First-principles data

At the PBE level, InCoO3 (P4mm) (at 6 GPa) (remark: doubtful) shows a density of states N(E) averaged over approximately E_F ± 0.2 eV of 0.367 states/eV per atom.
At the PBE level, NiCoFe2 (P4/mmm) (-1% (001) biaxial strain) shows a density of states N(E) averaged over approximately E_F ± 0.2 eV of 1.210 states/eV per atom, a spin polarisation in the vicinity of the Fermi level of -73.63 %, a largest single-site spin moment (m_max) of 2.813 μ_B and a strain energy of 0.765 meV/atom.
At the r2SCAN level, B2 FeCo (+3% [111] uniaxial strain, lateral dimensions fixed) shows a density of states N(E) averaged over approximately E_F ± 0.2 eV of 0.358 states/eV per atom, a ⟨v_F⟩ of 6.247 10⁵ m/s, a spin polarisation in the vicinity of the Fermi level of -28.39 % and a largest single-site spin moment (m_max) of 3.028 μ_B. When unstrained FeCo (ordered CsCl type, Pm-3m) is measured, the ordered moment is 3.05 μB (for Fe, approximate).
At the PBEsol level, Al2Hf4CN (P-3m1) (+0.5% (0001) biaxial strain) shows a density of states N(E) averaged over approximately E_F ± 0.2 eV of 0.360 states/eV per atom, a strain energy of 0.700 meV/atom and a mean biaxial stress (tension positive) of 1.338 GPa.
According to LAK, Sn2PdAu (P-3m1) has a density of states N(E) averaged over approximately E_F ± 0.2 eV of 0.295 states/eV per atom and a ⟨v_F⟩ of 11.42 10⁵ m/s.
At the r2SCAN level, Zr2HfCN2 (I4mm) (+2.4% (001) biaxial strain) shows a density of states N(E) averaged over approximately E_F ± 0.2 eV of 0.272 states/eV per atom.
According to PBEsol, TiCrN2 (P4/mmm) (+1.2% uniaxial deformation along [001]) has a density of states N(E) averaged over approximately E_F ± 0.2 eV of 0.399 states/eV per atom, a ⟨v_F⟩ of 4.933 10⁵ m/s, a spin polarisation in the vicinity of the Fermi level of 3.36 %, a largest single-site spin moment (m_max) of 2.309 μ_B, a strain energy of 2.260 meV/atom and a uniaxial tensile stress (negative in compression) of 6.748 GPa.
At the r2SCAN level, CoRuAl2 (P4/mmm) shows a density of states N(E) averaged over approximately E_F ± 0.2 eV of 0.469 states/eV per atom and a ⟨v_F⟩ of 4.564 10⁵ m/s.
At the r2SCAN level, Ni3Au3Sn2 (Pm) (on the lattice of Ni3Cu3Sn2) shows a density of states N(E) averaged over approximately E_F ± 0.2 eV of 0.400 states/eV per atom.
According to AM05, CoCuAl2 (P4/mmm) has a density of states N(E) averaged over approximately E_F ± 0.2 eV of 0.506 states/eV per atom, a ⟨v_F⟩ of 4.519 10⁵ m/s, a spin polarisation in the vicinity of the Fermi level of 2.57 % and a largest single-site spin moment (m_max) of 0.230 μ_B.
According to r2SCAN, Ga5CoY (P4/mmm) has a density of states N(E) averaged over approximately E_F ± 0.2 eV of 0.269 states/eV per atom.
At the PBEsol level, In4P3N (P-43m) (remark: doubtful) shows a density of states N(E) averaged over approximately E_F ± 0.2 eV of 0.035 states/eV per atom.